First-principles data

1. PtCu4Au2 [I4/mmm]: r²SCAN formation energy -0.02 eV/atom
2. YIrAl4 [Cmcm]: r²SCAN formation energy -0.73 eV/atom
3. K3LiPu2O6 [C2/m]: r²SCAN formation energy -2.58 eV/atom
4. Li2WSiN4 [I-4]: r²SCAN formation energy -0.95 eV/atom